Relaxed structures from a DFT study of these cases:
- an O vacancy with added NH near the interface of amorphous HfO2 on amorphous Al2O3
- an O vacancy near the interface of amorphous HfO2 on amorphous Al2O3

They can include metastable forms and reference structures, such as a clean host or a free molecule. Learned potentials proposed many of the starting structures, and made any amorphous part.

A periodic cell (Al52HHf40NO157, charge +6), relaxed in r2SCAN:
251
Lattice="11 0 0 0 11 0 0 0 23.3476" pbc="T T T"
O 0.789 4.444 0.131
Al 3.332 7.095 0.053
Hf 0.105 6.491 0.163
Hf 4.7 2.211 0.448
Hf 1.212 9.399 0.364
O 9.71 3.069 0.518
O 2.461 0.062 0.615
O 3.782 5.377 0.56
O 7.147 7.268 0.566
Hf 8.214 1.835 0.822
Hf 4.532 9.933 1.004
O 10.168 8.179 1.13
Hf 8.167 8.894 1.086
O 1.807 7.519 1.219
O 7.572 4.976 1.417
O 4.46 7.732 1.372
O 8.601 10.964 1.464
O 0.95 1.802 1.657
Hf 5.485 5.704 1.693
O 6.364 9.768 1.705
O 4.49 1.054 2.044
O 5.141 3.675 1.96
O 10.374 5.704 2.045
Hf 0.154 3.655 2.062
O 0.971 9.677 2.41
Hf 2.282 0.536 2.744
O 7.19 1.809 2.752
O 3.553 9.822 2.809
O 1.827 4.179 2.853
Hf 8.523 5.249 3.129
Hf 3.085 7.857 3.076
Hf 10.888 7.901 3.07
O 8.441 8.97 3.117
Hf 7.39 10.823 3.249
O 6.727 6.412 3.405
O 9.606 3.477 3.455
O 4.166 6.196 3.463
Hf 5.189 2.464 3.624
O 1.482 6.827 3.604
O 3.365 1.695 4.096
O 9.438 6.862 4.174
O 8.927 0.472 4.41
O 1.137 0.722 4.383
O 7.225 4.128 4.373
Hf 2.545 5.018 4.429
O 4.477 4.052 4.559
Hf 7.402 7.982 4.627
O 6.209 9.753 4.55
Hf 8.385 2.461 4.845
O 10.925 8.873 4.87
O 6.393 1.641 5.215
Hf 5.711 5.542 5.218
O 3.105 8.234 5.228
Hf 10.666 10.83 5.316
O 1.725 3.473 5.529
O 5.665 7.551 5.668
O 1.26 5.956 5.864
O 8.55 8.987 5.889
Hf 2.465 1.551 5.99
O 10.254 1.912 6.002
O 7.861 6.378 5.975
Hf 4.689 9.325 5.963
O 4.082 0.229 6.146
Hf 10.077 7.372 6.188
O 3.829 5.636 6.413
O 4.106 2.682 6.783
O 8.242 3.132 6.766
O 10.073 5.39 6.766
O 1.349 10.934 6.768
Hf 2.513 7.172 6.934
Hf 5.631 1.298 7.127
Hf 0.736 4.244 7.082
O 6.158 4.887 7.11
O 0.724 8.119 7.35
O 9.906 10.582 7.319
Hf 8.171 5.031 7.42
O 5.904 10.081 7.558
Hf 7.991 9.738 7.678
O 7.712 0.8 7.752
Hf 9.514 1.688 7.79
O 3.63 8.704 7.831
O 1.555 2.434 7.867
O 9.106 7.876 7.944
Hf 4.471 4.264 7.958
O 1.909 5.377 8.304
Hf 0.62 9.922 8.326
O 10.076 3.515 8.582
O 5.895 2.781 8.654
O 4.031 0.964 8.809
O 8.646 5.697 9.269
Hf 4.272 10.013 9.33
O 10.786 0.799 9.369
O 4.353 5.806 9.478
O 8.553 9.632 9.631
O 2.1 10.499 9.646
Hf 2.086 1.707 9.688
O 3.487 3.407 9.682
Hf 9.429 7.571 9.897
O 5.808 8.542 9.901
O 0.153 8.69 9.998
Hf 2.455 5.193 10.24
O 5.818 0.094 10.39
Hf 5.176 2.026 10.371
Hf 9.727 4.288 10.36
O 1.025 3.751 10.526
O 2.385 7.204 10.479
Hf 4.542 7.309 10.793
O 7.641 4.134 10.868
O 10.497 6.081 10.986
Hf 7.158 9.719 11.077
O 3.683 9.18 11.164
Hf 10.213 0.55 11.308
O 3.505 1.464 11.288
O 8.246 7.851 11.447
Hf 1.608 8.899 11.444
O 9.931 2.679 11.604
O 5.514 3.908 11.641
O 1.106 1.373 11.672
O 8.278 0.256 11.79
O 6.925 2.204 11.818
N 6.913 3.575 11.803
Al 0.71 3.113 12.172
O 3.455 5.691 12.238
O 5.922 6.682 12.189
O 10.933 9.95 12.252
Al 10.715 6.207 12.749
Al 2.672 1.226 12.811
H 7.072 3.908 12.78
Al 5.126 5.276 12.874
O 1.101 7.364 12.902
Al 7.434 7.334 12.961
O 6.874 9.127 13.01
O 0.446 4.655 13.09
Al 8.145 1.42 13.184
O 2.106 10.422 13.208
O 2.087 2.883 13.354
O 8.965 6.104 13.371
O 9.889 0.88 13.583
Al 2.621 6.628 13.642
O 4.149 0.743 13.804
Al 0.32 10.665 13.939
O 6.596 4.686 13.96
O 3.556 8.137 13.975
O 8.637 2.938 14.077
O 6.944 0.635 14.325
Al 8.366 4.658 14.287
Al 3.536 9.992 14.252
O 4.525 5.816 14.527
Al 6.866 9.845 14.595
Al 1.471 3.998 14.695
O 6.827 7.295 14.769
Al 5.378 1.273 14.916
Al 10.202 2.132 14.927
O 0.825 1.148 14.974
Al 4.976 7.612 15.028
O 1.996 5.735 15.063
O 5.198 9.555 15.188
O 10.749 9.646 15.243
O 10.767 3.809 15.394
Al 5.527 4.66 15.404
O 5.253 2.94 15.515
O 8.159 9.292 15.652
O 2.961 10.632 15.803
O 2.35 3.102 16.007
O 8.401 5.186 15.952
Al 8.18 7.463 16.008
Al 2.169 1.235 16.105
O 9.953 7.091 16.152
O 9.506 1.24 16.268
Al 9.319 10.432 16.412
Al 10.216 5.178 16.515
Al 0.063 8.45 16.515
O 5.248 0.785 16.682
O 4.467 7.465 16.694
Al 2.203 6.185 16.824
Al 4.337 10.215 16.967
O 5.94 4.955 17.076
O 1.653 7.887 17.12
Al 5.515 2.43 17.259
O 0.689 5.494 17.389
O 7.239 2.828 17.494
Al 7.693 4.645 17.52
O 7.424 7.229 17.592
Al 8.538 1.659 17.66
O 10.341 9.669 17.655
O 8.047 10.979 17.72
O 2.618 1.47 17.774
Al 2.577 3.318 17.786
O 3.238 5.153 17.837
Al 5.695 7.708 17.915
O 9.567 4.341 17.995
O 5.64 9.473 18.03
O 3.049 10.017 18.235
O 4.418 3.131 18.466
Al 4.901 5.018 18.553
Al 2.179 8.602 18.681
O 1.208 3.499 18.931
Al 7.034 10.166 18.863
Al 0.206 5.008 19.085
O 9.188 2.052 19.212
O 7.673 5.131 19.229
Al 2.709 0.444 19.308
O 5.385 6.628 19.257
Al 10.729 10.34 19.255
Al 8.071 6.931 19.392
O 0.882 0.606 19.522
O 9.792 6.841 19.538
O 0.74 8.96 19.648
Al 8.873 3.824 19.692
O 7.657 8.74 19.665
O 1.185 6.229 19.958
O 3.11 7.877 19.961
O 6.738 0.423 20.133
Al 1.016 2.268 20.201
O 2.766 1.944 20.32
O 5.366 4.423 20.284
Al 3.987 3.165 20.431
Al 0.081 7.54 20.45
O 9.467 10.742 20.39
Al 8.311 1.27 20.595
O 10.357 4.199 20.568
O 3.807 10.599 20.576
Al 2.73 6.279 20.814
O 7.888 3.044 20.957
Al 5.725 6.056 21.042
O 3.007 4.492 21.141
O 7.351 6.864 21.218
Al 4.002 8.85 21.185
Al 5.308 0.266 21.288
O 5.098 2.208 21.44
Al 7.269 8.629 21.383
O 5.691 9.33 21.591
Al 6.396 3.446 21.701
O 4.342 6.932 21.766
O 0.49 2.341 21.91
Al 9.619 10.606 22.137
O 0.16 8.071 22.154
O 8.564 0.992 22.345
Al 10.425 3.805 22.349
O 6.291 5.045 22.502
O 1.974 6.293 22.45
O 8.495 9.276 22.455
O 9.504 5.512 22.687
O 3.146 8.905 22.828
Al 2.542 4.487 22.915
O 0.165 10.903 22.886
O 5.144 0.341 23.052
Al 7.796 5.82 23.103
O 2.833 2.715 23.244
Al 1.362 1.441 23.265
O 6.636 2.644 23.333

A periodic cell (Al52HHf40NO157, charge +6), relaxed in r2SCAN:
251
Lattice="11 0 0 0 11 0 0 0 23.3476" pbc="T T T"
Al 3.322 7.131 0.015
O 0.778 4.469 0.125
Hf 0.082 6.508 0.19
Hf 1.22 9.424 0.33
Hf 4.716 2.247 0.4
O 9.7 3.076 0.507
O 3.773 5.427 0.54
O 2.469 0.084 0.604
O 7.109 7.285 0.598
Hf 8.208 1.819 0.784
Hf 4.545 9.974 1.01
O 10.133 8.209 1.148
Hf 8.129 8.93 1.115
O 1.814 7.542 1.186
O 4.435 7.81 1.337
O 7.546 5.001 1.433
O 8.628 10.967 1.507
O 0.972 1.834 1.648
Hf 5.455 5.777 1.7
O 6.354 9.809 1.798
O 5.131 3.726 1.9
O 4.437 1.115 2.005
O 10.297 5.658 2.022
Hf 0.116 3.671 2.053
O 1.021 9.698 2.409
O 7.11 1.78 2.604
Hf 2.339 0.611 2.731
O 1.793 4.248 2.835
O 3.581 9.873 2.844
Hf 2.972 7.935 3.006
Hf 8.499 5.232 3.14
Hf 10.78 8.095 3.11
O 8.473 8.996 3.173
Hf 7.412 10.898 3.316
O 4.045 6.268 3.359
O 6.694 6.399 3.443
O 9.598 3.462 3.472
Hf 5.256 2.55 3.554
O 1.345 6.946 3.614
O 3.459 1.727 4.107
O 9.402 6.878 4.183
O 1.178 0.837 4.38
O 7.173 4.034 4.353
Hf 2.55 5.111 4.358
O 8.95 0.56 4.496
O 4.486 4.128 4.505
Hf 7.45 7.943 4.671
O 6.338 9.757 4.69
O 10.82 9.019 4.903
Hf 8.475 2.542 4.99
O 6.477 1.546 5.067
O 3.048 8.239 5.229
Hf 5.763 5.505 5.331
Hf 10.722 10.977 5.39
O 1.864 3.508 5.477
O 5.636 7.524 5.628
O 1.164 6.016 5.89
O 7.689 6.193 5.914
Hf 4.678 9.249 5.928
Hf 2.509 1.584 5.961
O 4.084 0.197 6.099
O 10.294 2.069 6.139
Hf 10.259 7.162 6.128
O 8.578 8.669 6.165
O 9.943 5.066 6.264
O 3.794 5.704 6.355
O 1.355 10.979 6.732
O 4.348 2.707 6.85
Hf 5.643 1.182 6.912
O 8.1 3.12 6.933
Hf 0.676 4.173 6.929
Hf 2.47 7.245 6.955
O 6.091 4.838 7.343
O 0.723 8.204 7.309
O 9.851 10.677 7.387
Hf 8.225 5.09 7.502
O 5.873 9.99 7.535
Hf 7.923 9.818 7.621
O 7.579 0.815 7.731
O 1.718 2.444 7.804
O 3.66 8.676 7.809
Hf 4.225 4.436 7.911
O 9.373 6.952 7.931
Hf 9.404 1.757 8.009
O 1.998 5.296 8.23
O 10.257 3.719 8.385
Hf 0.644 10.021 8.352
O 4.502 1.008 8.77
Hf 4.351 9.99 9.323
O 0.003 0.839 9.377
O 8.418 9.283 9.424
O 2.253 10.632 9.447
O 4.275 5.84 9.527
O 3.548 3.354 9.627
O 8.392 5.38 9.601
Hf 2 1.781 9.706
O 8.953 2.194 9.949
Hf 9.451 7.385 9.886
O 0.091 8.688 9.912
O 5.754 8.515 9.971
Hf 2.392 5.249 10.239
O 6.543 3.428 10.293
Hf 9.76 4.07 10.258
Hf 5.086 1.861 10.502
O 1.052 3.692 10.477
O 2.255 7.203 10.464
O 5.772 10.972 10.611
O 10.559 5.987 10.925
Hf 4.446 7.331 10.877
O 3.553 9.183 11.11
Hf 7.236 9.655 11.104
Hf 10.085 0.961 11.317
O 3.406 1.367 11.296
O 8.323 7.793 11.488
Hf 1.469 8.959 11.453
N 6.467 3.502 11.625
O 8.215 0.272 11.806
O 1.057 1.509 11.752
O 5.132 3.811 11.946
O 10.062 3.058 12.038
H 7.098 4.197 12.053
O 10.863 10.155 12.059
O 6.654 2.232 12.176
O 5.907 6.624 12.168
Al 0.84 3.297 12.251
O 3.404 5.814 12.266
Al 10.667 6.217 12.685
Al 2.576 1.241 12.875
O 0.936 7.521 12.886
Al 5.045 5.306 12.96
Al 7.409 7.264 12.958
O 6.846 9.063 12.986
O 0.803 4.929 13.063
O 2.028 10.387 13.175
Al 8.007 1.392 13.302
O 8.96 6.006 13.326
O 2.204 2.978 13.378
O 9.788 0.893 13.583
Al 2.405 6.653 13.589
O 4.061 0.714 13.821
Al 0.227 10.692 13.825
O 6.596 4.686 13.896
O 3.458 8.098 13.97
O 8.533 2.855 14.255
Al 8.313 4.584 14.257
Al 3.445 9.954 14.251
O 6.861 0.523 14.374
O 4.54 5.78 14.61
Al 6.802 9.727 14.608
Al 1.549 4.078 14.725
O 0.848 1.191 14.826
O 6.788 7.316 14.769
Al 5.316 1.24 14.912
Al 10.182 2.162 14.883
Al 4.872 7.559 15.049
O 2.024 5.812 15.117
O 5.114 9.496 15.184
O 10.723 9.677 15.179
O 10.776 3.876 15.254
Al 5.599 4.617 15.382
O 5.272 2.909 15.509
O 8.146 9.268 15.652
O 2.885 10.607 15.805
O 8.383 5.209 15.916
O 2.327 3.111 16.02
Al 8.164 7.434 15.999
Al 2.119 1.234 16.077
O 9.952 7.102 16.115
O 9.599 1.247 16.282
Al 9.309 10.441 16.372
Al 10.224 5.204 16.462
Al 0.057 8.476 16.462
O 5.184 0.767 16.682
O 4.381 7.444 16.731
Al 2.238 6.229 16.861
Al 4.285 10.2 16.958
O 5.945 4.936 17.07
O 1.622 7.915 17.125
Al 5.521 2.407 17.252
O 0.692 5.502 17.364
O 7.249 2.817 17.487
Al 7.701 4.642 17.499
Al 8.573 1.67 17.635
O 7.398 7.223 17.581
O 10.346 9.688 17.615
O 8.038 -0.001 17.676
O 2.559 1.467 17.756
Al 2.564 3.314 17.794
O 9.567 4.336 17.945
O 3.225 5.146 17.881
Al 5.664 7.7 17.905
O 5.62 9.465 18
O 3.026 10.027 18.244
O 4.415 3.11 18.456
Al 4.904 5.004 18.542
Al 2.142 8.62 18.683
Al 7.021 10.173 18.816
O 1.183 3.507 18.923
Al 0.198 5.025 19.057
O 9.214 2.044 19.199
O 7.683 5.129 19.212
O 5.379 6.62 19.25
Al 10.712 10.346 19.229
Al 2.689 0.46 19.299
Al 8.054 6.936 19.377
O 0.864 0.608 19.535
O 9.776 6.851 19.527
O 7.647 8.757 19.639
Al 8.876 3.818 19.667
O 0.71 8.97 19.657
O 1.17 6.247 19.939
O 3.097 7.893 19.943
O 6.731 0.426 20.098
Al 0.992 2.279 20.192
O 2.747 1.965 20.304
O 5.368 4.421 20.272
Al 3.977 3.175 20.421
O 9.451 10.723 20.375
Al 0.058 7.546 20.453
Al 8.309 1.26 20.568
O 10.343 4.22 20.554
O 3.802 10.626 20.567
Al 2.717 6.293 20.791
O 7.885 3.029 20.921
Al 5.718 6.069 21.03
O 3.008 4.514 21.129
O 7.338 6.89 21.204
Al 3.993 8.872 21.159
Al 5.313 0.274 21.272
O 5.089 2.216 21.429
Al 7.262 8.653 21.357
O 5.683 9.348 21.572
Al 6.401 3.463 21.662
O 4.334 6.957 21.747
O 0.482 2.364 21.906
Al 9.616 10.586 22.121
O 0.13 8.09 22.165
O 8.55 0.968 22.322
Al 10.415 3.831 22.338
O 1.953 6.316 22.429
O 6.297 5.06 22.475
O 8.463 9.283 22.478
O 9.487 5.539 22.686
O 3.122 8.94 22.79
Al 2.534 4.522 22.902
O 0.157 10.921 22.877
O 5.191 0.354 23.049
Al 7.777 5.837 23.121
O 2.838 2.747 23.223
Al 1.369 1.474 23.253
O 6.652 2.672 23.29

A periodic cell (Al52HHf40NO157, charge +6), relaxed in r2SCAN:
251
Lattice="11 0 0 0 11 0 0 0 23.3476" pbc="T T T"
O 0.787 4.442 0.131
Al 3.333 7.091 0.05
Hf 0.106 6.489 0.162
Hf 4.705 2.209 0.447
Hf 1.217 9.399 0.365
O 9.709 3.066 0.516
O 2.465 0.063 0.615
O 3.782 5.377 0.566
O 7.145 7.26 0.562
Hf 8.217 1.828 0.81
Hf 4.54 9.93 1.003
O 10.173 8.185 1.129
Hf 8.166 8.885 1.078
O 1.806 7.517 1.218
O 7.572 4.978 1.428
O 4.458 7.735 1.373
O 8.607 10.958 1.459
O 0.957 1.806 1.66
Hf 5.484 5.707 1.703
O 6.37 9.761 1.712
O 4.49 1.062 2.047
O 5.146 3.678 1.961
O 10.37 5.707 2.048
Hf 0.152 3.659 2.062
O 0.989 9.679 2.412
Hf 2.306 0.551 2.744
O 7.195 1.804 2.755
O 3.567 9.832 2.813
O 1.822 4.188 2.864
Hf 8.525 5.255 3.139
Hf 3.084 7.872 3.075
Hf 10.888 7.912 3.069
O 8.456 8.965 3.115
Hf 7.413 10.824 3.243
O 6.728 6.421 3.413
O 9.607 3.483 3.464
O 4.166 6.214 3.469
Hf 5.214 2.483 3.635
O 1.484 6.843 3.612
O 3.398 1.699 4.112
O 9.459 6.869 4.19
O 8.939 0.479 4.417
O 1.165 0.741 4.386
O 7.218 4.12 4.368
Hf 2.558 5.033 4.427
O 4.49 4.072 4.564
Hf 7.413 7.987 4.628
O 6.227 9.768 4.558
Hf 8.389 2.47 4.861
O 10.934 8.896 4.868
O 6.408 1.668 5.248
Hf 5.724 5.557 5.249
O 3.123 8.261 5.237
Hf 10.692 10.854 5.316
O 1.746 3.488 5.536
O 5.682 7.572 5.69
O 1.286 5.979 5.873
O 7.853 6.348 5.942
O 8.559 8.978 5.907
Hf 2.492 1.573 6.001
O 10.265 1.917 6.006
Hf 4.709 9.352 5.968
O 4.098 0.253 6.194
Hf 10.103 7.406 6.197
O 3.851 5.658 6.436
O 4.138 2.716 6.799
O 8.276 3.173 6.787
O 10.104 5.437 6.805
O 1.353 10.975 6.779
Hf 2.534 7.201 6.942
Hf 0.773 4.274 7.09
Hf 5.653 1.334 7.17
O 6.18 4.908 7.151
O 9.914 10.587 7.319
Hf 8.196 5.069 7.431
O 0.732 8.158 7.356
O 5.92 10.104 7.577
Hf 7.999 9.749 7.688
O 7.73 0.819 7.758
Hf 9.535 1.693 7.795
O 3.645 8.735 7.85
O 1.627 2.473 7.895
Hf 4.496 4.276 7.995
O 9.064 7.834 7.955
O 1.927 5.418 8.324
Hf 0.631 9.971 8.35
O 10.176 3.523 8.547
O 5.913 2.801 8.704
O 4.061 1.02 8.858
O 8.646 5.65 9.341
Hf 4.294 10.068 9.327
O 10.745 0.825 9.392
O 4.372 5.89 9.478
O 8.584 9.655 9.634
O 2.113 10.561 9.649
Hf 2.182 1.756 9.708
O 3.559 3.47 9.754
Hf 9.456 7.584 9.899
O 5.84 8.618 9.937
O 0.177 8.699 9.989
Hf 9.89 4.299 10.311
Hf 2.499 5.252 10.255
O 5.865 0.146 10.386
Hf 5.293 2.066 10.512
O 1.08 3.792 10.523
O 2.408 7.251 10.536
O 7.659 3.578 10.618
Hf 4.548 7.396 10.806
O 10.557 6.11 10.975
Hf 7.211 9.787 11.09
N 7.056 4.502 11.166
O 3.687 9.254 11.158
O 3.577 1.533 11.345
O 5.792 4.241 11.321
Hf 10.197 0.66 11.352
O 8.27 7.874 11.431
Hf 1.602 8.947 11.465
O 8.206 0.491 11.694
O 1.147 1.419 11.671
O 10.011 2.8 11.652
Al 0.79 3.167 12.19
O 3.492 5.684 12.241
O 5.905 6.822 12.229
O 10.895 10.001 12.213
O 6.364 2.1 12.546
Al 2.685 1.225 12.835
Al 10.718 6.221 12.753
Al 5.175 5.375 12.873
O 1.082 7.402 12.917
H 6.291 2.971 12.973
Al 7.472 7.384 12.955
O 7.009 9.195 13.032
O 0.539 4.715 13.091
O 2.08 10.397 13.19
Al 7.991 1.413 13.261
O 8.947 6.079 13.322
O 2.141 2.902 13.372
O 9.836 0.859 13.577
Al 2.592 6.618 13.634
O 4.115 0.675 13.843
O 6.507 4.568 13.836
Al 0.285 10.659 13.929
O 3.537 8.116 13.96
O 8.619 2.905 14.109
Al 8.264 4.613 14.176
Al 3.502 9.958 14.264
O 7.008 0.529 14.519
O 4.547 5.823 14.533
Al 1.499 3.991 14.716
O 6.827 7.295 14.742
Al 6.881 9.759 14.679
O 0.83 1.14 14.925
Al 5.402 1.228 14.88
Al 10.178 2.118 14.906
Al 4.951 7.59 15.037
O 2.023 5.727 15.077
O 5.181 9.499 15.193
O 10.736 9.622 15.227
O 10.787 3.783 15.36
Al 5.513 4.608 15.365
O 5.254 2.893 15.493
O 8.177 9.205 15.719
O 2.912 10.569 15.818
O 8.353 5.168 15.867
O 2.36 3.075 16.015
Al 8.183 7.377 16
Al 2.157 1.201 16.096
O 9.962 7.04 16.126
O 9.54 1.216 16.275
Al 9.31 10.408 16.416
Al 10.207 5.139 16.465
Al 0.052 8.422 16.502
O 5.199 0.753 16.671
O 4.442 7.437 16.704
Al 2.199 6.165 16.839
O 5.915 4.923 17.042
Al 4.314 10.184 16.969
O 1.636 7.862 17.128
Al 5.499 2.391 17.239
O 0.674 5.459 17.371
O 7.223 2.802 17.47
Al 7.675 4.627 17.477
Al 8.536 1.647 17.638
O 7.411 7.164 17.582
O 10.346 9.646 17.648
O 8.04 10.967 17.709
O 2.583 1.439 17.774
Al 2.565 3.287 17.794
O 9.529 4.315 17.938
O 3.222 5.127 17.859
Al 5.687 7.678 17.909
O 5.636 9.444 18.019
O 3.045 9.994 18.251
O 4.412 3.1 18.457
Al 4.897 4.987 18.54
Al 2.165 8.582 18.684
Al 7.028 10.145 18.848
O 1.187 3.48 18.929
Al 0.193 4.998 19.071
O 9.18 2.033 19.196
O 7.656 5.099 19.203
Al 10.723 10.32 19.249
Al 2.7 0.425 19.312
O 5.375 6.599 19.251
Al 8.063 6.894 19.377
O 0.875 0.582 19.542
O 9.789 6.803 19.52
O 7.656 8.714 19.643
Al 8.854 3.799 19.664
O 0.726 8.938 19.651
O 1.18 6.209 19.953
O 3.102 7.863 19.965
O 6.734 0.399 20.126
Al 1.006 2.251 20.199
O 2.758 1.933 20.314
O 5.361 4.401 20.28
Al 3.982 3.15 20.43
Al 0.069 7.516 20.444
O 9.459 10.722 20.382
O 10.331 4.188 20.549
Al 8.306 1.251 20.581
O 3.804 10.589 20.584
Al 2.726 6.264 20.809
O 7.878 3.021 20.941
Al 5.72 6.039 21.034
O 3.007 4.481 21.144
O 7.349 6.846 21.203
Al 4.001 8.837 21.182
Al 5.309 0.251 21.288
O 5.092 2.193 21.442
Al 7.271 8.613 21.364
O 5.693 9.315 21.586
Al 6.393 3.432 21.689
O 4.344 6.922 21.765
O 0.488 2.341 21.91
O 0.148 8.055 22.148
Al 9.62 10.593 22.129
O 8.566 0.981 22.337
Al 10.418 3.804 22.338
O 1.975 6.288 22.449
O 8.49 9.265 22.447
O 6.294 5.031 22.494
O 9.503 5.506 22.686
O 3.147 8.901 22.829
Al 2.542 4.484 22.917
O 0.164 10.898 22.883
O 5.158 0.334 23.056
Al 7.793 5.806 23.104
O 2.836 2.712 23.248
Al 1.363 1.443 23.265
O 6.64 2.64 23.329
